* bare Rh(111) substrate, ordered monolayer of the thiol C7H8S (R-SH → RS* + ½ H2, R = benzyl), Γ = 3.22 molecules nm⁻², 1/cell: rev-vdW-DF2 (remark: not checked against measurements) per-molecule reaction energy ΔE_r (from the uncoated surface and gaseous reactant, ΔE_r < 0 favorable) -2.43 eV, ΔE_rxn per unit area (vs uncoated surface + gas, negative if exothermic) -7.8 eV/nm², work function of the bare surface 5.46 eV